Computed values

[r2SCAN + T-matrix and Boltzmann transport] 3C-SiC (F-43m), Ir on Si's site, charge +1, no free-carrier scattering (remark: this method missed its lab check on dopants that give free carriers; the defect's scattering is probably a little low): defect density required to reduce the lattice thermal conductivity by 10% at room temperature = 1.8e+18 per cm³, defect density required to reduce the lattice thermal conductivity by 50% at room temperature = 4.2e+19 per cm³